Calculated properties

With PBEsol ΔSCF on HSE06 geometries, we obtain for an added Al atom (bonded to 5 O at 1.84 to 1.91 Å; 0.3 Å into the amorphous In2O3 from the interface) at Al on In's site with added H (charge +1; 1.0 Å into the amorphous HfO2 from the interface) in a stack of amorphous In2O3 capped with amorphous HfO2 (remark: atoms' shifts narrowly missed their lab check; one small model of the interface) an Al 2p core-level binding energy referenced to the a-In2O3 VBM (calibrated against one experimental line) of 72.72 eV.
Calculations on one impact of a neutral 15 eV Ar atom on pristine Si0.5Ge0.5(100) in the p(2×2) asymmetric-dimer configuration (incident along the normal, aimed at a point 0.1 Å from the middle of the widest gap between the top atoms, on a line that passes 0.51 Å from Ge 2.9 Å below the top and 1.52 Å from Ge 4.3 Å below the top, slab at 0 K) with r2SCAN molecular dynamics (remark: one trajectory, not a mean) yield an E_kin of the remaining atoms at the final time step (335 fs) of 4.77 eV, a potential energy change at the end of the simulation (335 fs) of 3.71 eV and an energy dissipated by the damping representing the surrounding solid by the end of the 335 fs run of 1.36 eV.
With (RPA+rSE)@PBEsol//r2SCAN+rVV10, we obtain for the reaction NH2(surface) + HBr(g) → Br(surface) + NH3(g) on AlN(10-10), with one NH2 on each top Al and one H on each top N, after replacing 6.5 NH2 per nm² by Br (0.93 nm² cell) (remark: not checked against measurements) a mean reaction energy between zero coverage and this coverage of -0.63 eV.
Calculations on Mg at the Σ3 (112)[1-10] symmetric tilt grain boundary in bcc W (most stable site, one solute atom per 0.74 nm²) with r²SCAN yield a smallest Mg-W spacing around the Mg solute of 2.72 Å, a QTAIM charge of the Mg solute of 1.58 e and a magnesium solute atomic volume from Voronoi analysis of 16.6 Å^3.
Calculations on the elementary step Co(CO)4* → Co(CO)3* + CO* on CoSi(100) (Co/Si termination) precovered with 12.8 H per nm² (1.17 nm² cell) with harmonic transition-state theory on r2SCAN+rVV10//rev-vdW-DF2 (remark: the same calculation in rev-vdW-DF2 missed its lab check on clean surfaces' barriers; the layer rearranges into a higher form than its reference, and a lower one may exist; it may split as it lands; the slab's lower magnetic state isn't used; may be too fast, as any rise to the separated fragments isn't counted; further bonds break past the saddle) yield a log10 of the forward rate coefficient in s⁻¹ at 200 °C of 9.5, a log10 of the forward rate coefficient in s⁻¹ at 300 °C of 10.2 and a log10 of the forward rate coefficient in s⁻¹ at 400 °C of 10.8.
With harmonic transition-state theory on r2SCAN+rVV10//rev-vdW-DF2, we obtain for OCHCC(O)O* → CC(O)O* + HCO* on Ir(100) (remark: the same calculation in rev-vdW-DF2 missed its lab check on barriers) a log10 of the forward rate coefficient in s⁻¹ at 200 °C of 0.5, a log10 of the forward rate coefficient in s⁻¹ at 300 °C of 2.8, a log10 of the forward rate coefficient in s⁻¹ at 400 °C of 4.3 and a log10 k_b (s⁻¹ per site, unit coverages) at 300 °C of 3.9.
Calculations on Cd migration by the vacancy mechanism in VN (P-6m2) (on V's site, paired with a vacancy of V) with optB86b-vdW on r2SCAN geometries (remark: not checked against measurements; a structure wasn't relaxed in its final electronic state; activation energies built on it missed their lab check) yield a barrier to migration parallel to the (001) plane of 2.69 eV, an upper bound on the migration barrier for three-dimensional diffusion of 2.98 eV and an E_saddle,max (solute hops) − E_min (solute–vacancy pair) of 1.37 eV.
Calculations on Ru replacing Os in cubic OsAl (Pm-3m, #221) with optB86b-vdW on r2SCAN geometries (remark: not checked against measurements) yield a solution energy of Ru relative to bulk Ru and bulk Os of -0.51 eV.
Calculations on the recoil ejection of Co from the surface of bare Co(0001) (kick along the outward normal to the Co atom, which has 9 Co-Co bonds to the surface and is outermost, 0.63 nm² cell at 0 K) with r2SCAN molecular dynamics (remark: this method missed its lab check on differences between elements' cohesive energies) yield a critical recoil energy of 6.41 eV and a threshold recoil energy divided by the unrelaxed removal energy of 1.08.
With B3LYP-D4/C-PCM with no outer waters, we obtain for [Zn(C2H8N2)3]²⁺(aq) (octahedral, singlet, ligand bound by 6 amine N; ligand, in any protonation state: ethylenediamine) a N-H bond distance (most positive H) of 1.021 Å, an E_ZPE of 899.8 kJ mol⁻¹ and a coordination number of zinc of 6.
With binary-encounter-Bethe (BEB) theory on G0W0 levels//ωB97X-D3(BJ), we obtain for gaseous PtCl2 (name: platinum dichloride) (remark: not checked against measurements) a total cross section for ionization by electron impact at 12 eV of 0.282 Å², a total cross section for ionization by electron impact at 15 eV of 1.97 Å², a total cross section for ionization by electron impact at 20 eV of 5.10 Å², a total cross section for ionization by electron impact at 30 eV of 9.10 Å², a total cross section for ionization by electron impact at 50 eV of 12.2 Å² and a total cross section for ionization by electron impact at 70 eV of 12.8 Å².
Calculations on Ge on Y's site next to Ge on Y's site in cubic Y2O3 (Ia-3) (charge -1, spin 1/2, on the Y site with 6 O at a mean 2.28 Å and the Y site with 6 O at a mean 2.28 Å, about C1 symmetry, nucleus: Ge with 3 O at 1.78 to 1.87 Å, part of the defect and with the most spin) with DD-PBE0 on HSE06 geometries (remark: this charge is never the stable one) yield a C_Q(⁷³Ge) of 31.5 MHz and a Voronoi spin population of the atom of 0.503 electrons.
Calculations on S substituting for one Si atom 5.4 Å below the Si-terminated (021) surface of TiSi2 in the C49 structure (axes a < c < b) with RPBE on rescaled rev-vdW-DF2 geometries (remark: the same calculation in rev-vdW-DF2 missed its lab check on pure metals; the real surface would probably be partly covered by its own adatoms) yield an E_sub (S from H2S(g) − H2(g), Si to Si(s)) of 0.84 eV.
Calculations on one impact of a neutral 50 eV Ar atom on clean monoclinic HfO2(-111) surface (incident at 55° from the normal, on a line that passes 1.49 Å from O 0.6 Å below the top and 0.70 Å from Hf 0.9 Å below the top, slab at 0 K, depths below the host's highest atom, negative above it) with r2SCAN molecular dynamics (remark: one trajectory, not a mean) yield a projectile depth position (t = 25.9 fs) of -1.31 Å, a projectile depth position (t = 30.1 fs) of -0.95 Å, a projectile depth position (t = 43.5 fs) of -0.02 Å, a projectile depth position (t = 48.8 fs) of 0.15 Å, a projectile depth position (t = 55.7 fs) of 0.02 Å and a projectile depth position (t = 84.2 fs) of -1.79 Å.
With HSE06-D3(BJ)//r2SCAN+rVV10, we obtain for the etch step (*Ge)2(*GeH)Ge• + CCl4(g) → (*Ge)2(*GeH)GeCl + CCl3(g) (the dangling bond taking Cl from CCl4) on Ge(100)-(2×1):H with one H per dimer atom (1.28 nm² cell) (remark: this method missed its lab check on barriers; semilocal DFT tends to lower or remove radicals' barriers) an activation energy E_a with respect to the adsorbed reactant state of 0.08 eV, a saddle-point energy relative to the separated-reactant asymptote of -0.30 eV, a reverse activation barrier with respect to the adsorbed final state of 0.94 eV and an overall E_a (max. rise from any state to a later one, incl. desorption) of 0.28 eV.
With HSE06 ΔSCF on r2SCAN+rVV10 geometries, we obtain for an O atom (in a molecule with no bond to the surface; bonded to H and O; accepting an H bond from O, donating an H bond to O) of intact adsorbed H2O2 on hydroxylated α-Al2O3 (0001) facet with bridge-bonded OH at a surface concentration of 15.3/nm² (coverage 0.73 per nm²) (remark: not checked against measurements; less sure, as electrons probably drifted into a level that the hole pulls down) a shift in oxygen 1s binding energy from that of oxygen bonded to hydrogen and oxygen in H2O2 vapor of -2.66 eV.
Calculations on an O vacancy near the Al2O3/In-terminated InP(001) interface (0.1 Å into the amorphous Al2O3 from interface 1, the upper cation-terminated (001) face of InP against Al2O3, at a site bonded to 1 Al + 2 In) with HSE06 (remark: one site in one model; one charge is only metastable; includes a wider rearrangement of the stack; a charge may be bound only by the small cell; this method missed its lab check) yield a position of the vertical -1 → 0 level above the top of the valence band of InP of 1.34 eV, a relaxation energy after the vertical transition from charge -1 to 0 of 0.46 eV and a total mass-weighted displacement, 0/-1 of 5.4 amu^½ Å.
Calculations on hydrolysis of the Hf–O bond in the HfO2 cluster model Hf(OH)3-OHf(OH)3 by H2O in aqueous solution (4 further explicit waters, in pure water, hydrolysis) with ωB97M-V/SMD//B3LYP-D4 (remark: this method missed its lab check; the metal has fewer neighbors than in many solids, so may react far more easily than its film; the metal may hold too few waters; ωB97M-V's barriers on metals are below measured ones; forms with a further bridge, which can be much lower, were left out) yield a gas-phase electronic energy component of the Gibbs free energy of activation at 25 °C of 81.9 kJ mol⁻¹, a ΔΔG‡_solv (continuum model, 25 °C) of -30.5 kJ mol⁻¹, a zero-point component ΔE_ZPE of the Gibbs activation energy at 25 °C of 1.4 kJ mol⁻¹, a ΔH‡_thermal (25 °C, excl. ZPE) of -3.1 kJ mol⁻¹ and an entropic component of the activation free energy (−TΔS, 25 °C) of 7.1 kJ mol⁻¹.
Calculations on Ca replacing Al in cubic Ga7AlAs8 (F-43m, #216) (an ordered alloy) with r²SCAN yield a Q_Bader(Ca), q = 0 of 1.40 e and a Q_Bader(Ca), q = -1 of 1.38 e.
With optB88-vdW on rev-vdW-DF2 geometries, we obtain for an ordered monolayer of the amine C4H11N (R-NH2 → RNH2*, R = butyl) on unfunctionalized NiAl(110) (4.33 molecules per nm², 1 per cell) (remark: not checked against measurements; noisy by about 0.05 eV) a φ (uncoated substrate) of 4.91 eV.
Calculations on vacancy-mediated Ru diffusion in cubic Ag (Fm-3m, #225) (on Ag's site, paired with a vacancy of Ag) with r²SCAN yield a QTAIM charge of Ru in the ground-state configuration of 0.06 e, a Ru magnetic moment in the lowest-energy configuration of 1.64 μ_B, a ground-state relaxation volume of -8.4 Å^3 and a nearest ruthenium-silver separation in the lowest-energy state of 2.87 Å.
Calculations on the gas-phase abstraction MoH2(EtCp)2 + H → MoH2(cyclo[C(CH2CH2)CHCHCHCH])(EtCp) + H2 with ωB97M-V//ωB97X-D3(BJ) (remark: this method missed its lab check on activation energies) yield an enthalpy of activation at 298 K (doublet pathway, from separated reactants) of 35.4 kJ mol⁻¹.
With r2SCAN+rVV10, we obtain for the oxygen interstitial (O_i) in the vicinity of the monolayer WS2/a-HfO2 interface (0.1 Å into the monolayer WS2 from interface 1, bonded to 1 S at charge 0, bonded to 1 H + 1 Hf at charge -2) (remark: one site in one model; a metastable level in HSE06; the defect moves or rebonds away from this site; the same calculation in HSE06 missed its lab check) a CTL (-1/-2) referenced to the VBM of single-layer WS2 of 0.00 eV.
With PBEsol on HSE06 geometries, we obtain for a Si dangling bond (backed by three Si) with added Cl (charge 0; at the interface; nearest its centre are Cl at 1.1 Å, Si at 1.1 Å and Si at 2.8 Å) in a stack of HfO2/Si(001) (remark: atoms' shifts narrowly missed their lab check; one small model of the interface) a change in initial-state Si 2p binding energy caused by the defect at one atom 4.4 Å from its centre of 0.05 eV, a change in initial-state Si 2p binding energy caused by the defect at one atom 4.5 Å from its centre of 0.01 eV and a change in initial-state Si 2p binding energy caused by the defect at one atom 4.9 Å from its centre of -0.01 eV.
Calculations on an O atom (bonded to 1 In and 2 Ga; 3.36 Å from the defect) at an O vacancy holding one H (charge +1; as H on metal; the missing O was bonded to 3 In and 1 Ga; nearest metals In at 2.5 Å, In at 2.5 Å, In at 2.7 Å, Ga at 2.7 Å and In at 3.0 Å) in amorphous oxide of In and Ga in the atomic ratio 1:1 with HSE06 on r2SCAN geometries (remark: such values missed their lab check; a learned potential made the glass; includes a lasting rearrangement of the glass) yield a ¹⁷O quadrupolar coupling constant C_Q of 4.95 MHz.
Calculations on a Ti interstitial in cubic BN (neutral) with PBEsol (partly with r2SCAN force constants) + T-matrix and Boltzmann transport (remark: the same calculation in r2SCAN missed its lab check; from a small supercell, whose images affect the defect strongly) yield a concentration of defects at which the phonon thermal conductivity at 300 K falls by 10% of 2.5e+18 per cm³ and a concentration of defects at which the phonon thermal conductivity at 300 K falls by 50% of 3.6e+19 per cm³.
Calculations on a CuInP2S6-type monolayer of AgScP2Se6 (in a form with no polar shift, on its own relaxed lattice) with r²SCAN (remark: not checked against measurements; it has no polar well) yield an E_rel (reference: polar phase) of -0.03 meV per 10-atom cell.
Calculations on gaseous LaCpH (name: (cyclopentadienyl)hydridolanthanum) with ωB97M-V//ωB97X-D3(BJ) (remark: not checked against measurements) yield an adiabatic ionisation energy of 4.88 eV.
Calculations on an O atom (bonded to 2 Ga and 1 Zn; 2.73 Å from the defect) at an O vacancy holding two H (charge +2; as one H on metal and a hydroxyl; the missing O was bonded to 2 Ga and 1 Zn; nearest metals Ga at 1.5 Å, Zn at 2.4 Å, Ga at 2.5 Å, Zn at 3.1 Å and Zn at 3.3 Å) in amorphous oxide of Ga and Zn in the atomic ratio 1:1 with r²SCAN (remark: such values missed their lab check; a learned potential made the glass) yield a ¹⁷O quadrupolar coupling constant C_Q of 4.35 MHz and an asymmetry η_Q of the quadrupole coupling tensor of 0.23.
With HSE06, we obtain for interstitial O near the interface of a-SiO2 on a-InGaZnO4 (interface model 2) (0.4 Å into the amorphous SiO2 from interface 2, bonded to 2 O at charge +2, bonded to 1 Si + 2 Zn at charge -2) (remark: one site in one model) an integrated spin density in charge state -1 of 1 μ_B, a shortest bond distance from the O atom, to a neighbouring Zn, charge state -1 of 1.898 Å, an IAO-based partial atomic charge on O at total charge -1 of -0.75 e and a largest atomic Hirshfeld spin population, on O, charge state -1 of 0.88 μ_B.
With PBEsol with a finer k-mesh on r2SCAN+rVV10 geometries, we obtain for a shorted capacitor of polar (Pca21) Hf0.5Zr0.5O2 (001) on Ti-ended TiN(111) and under W(110) (8 cation planes thick, ordered alloy, rock-salt TiN and bcc W strained to fit the film, abrupt single-domain model, polarization counted from cubic fluorite, polarized away from the top interface) (remark: the same calculation in HSE06 missed its lab check; the film became distorted at an interface) an electron barrier height for polarization directed toward the interface of 0.30 eV.
Calculations on the intermediate in the aqueous oxidation of the Ga-P bond of Ga(OH)2(H2O)-PH2 (a cluster model of GaP) by HO2⁻ (3 further explicit waters, etchant at 1 mol/L, multistep oxidation; at this point: with the bond whole and no new group other than water on the metal after the oxidant has split) with B3LYP-D4/C-PCM yield a Ga–P distance to the leaving group of 2.391 Å.